Calculated properties

Formula  Case  Theory  Remark  Bader charge of the Mo atom (defect charge +1) [e]
α-Bi2Te3  point defect Mo_i  r²SCAN+rVV10  this charge state isn't settled  0.67